Computed values

TaZr2N3 (#139) / r²SCAN+rVV10 / N(E) within ~0.2 eV of E_F 0.350 states/eV per atom
antifluorite Be2Si, +1% isotropic strain within the (001) plane / PW91 / N(E) within ~0.2 eV of E_F 0.131 states/eV per atom
InAsAl2N4 (P-42m) / LDA / N(E) within ~0.2 eV of E_F 0.137 states/eV per atom
Fe4RhCo3 (#123), -2.4% isotropic strain within the (001) plane / LDA / N(E) within ~0.2 eV of E_F 1.081 states/eV per atom / spin polarization near the Fermi level -59.01 % / maximum spin magnetic moment on a single atom 2.667 μB
Zr3VN (#63) / PBE / N(E) within ~0.2 eV of E_F 0.845 states/eV per atom / spin polarization near the Fermi level 5.97 % / maximum spin magnetic moment on a single atom 1.736 μB
CrZrN2 (#123) / LDA (VWN) / N(E) within ~0.2 eV of E_F 0.387 states/eV per atom / ⟨v_F⟩ 5.344 10⁵ m/s / spin polarization near the Fermi level 21.80 % / maximum spin magnetic moment on a single atom 2.542 μB
TaMoS3Se (#156) / PW91 / N(E) within ~0.2 eV of E_F 0.414 states/eV per atom
AuTe2Cl (#63) / PBE (remark: doubtful) / N(E) within ~0.2 eV of E_F 0.104 states/eV per atom
ZrTiC2 (#10) / PBEsol / N(E) within ~0.2 eV of E_F 0.264 states/eV per atom / ⟨v_F⟩ 4.559 10⁵ m/s / directionally averaged bare plasma frequency 4.101 eV / ⟨ρλ⟩ (orientational average) 17.63 10⁻¹⁶ Ω m²
phosphorus (#64), +1.6% isotropic strain within the (010) plane / PBE+D4 / N(E) within ~0.2 eV of E_F 0.037 states/eV per atom / E_strained − E_unstrained 4.805 meV atom⁻¹ / average in-plane stress (tensile positive) 2.525 GPa
Ru2ZrTiN4 (Cmmm), at 2 GPa / LDA / N(E) within ~0.2 eV of E_F 0.777 states/eV per atom / maximum spin magnetic moment on a single atom 0.000 μB
BeTiCTe (#24) / PBEsol (remark: doubtful: it relaxed to a cell whose proportions differ from the given one's by over 8%) / N(E) within ~0.2 eV of E_F 0.484 states/eV per atom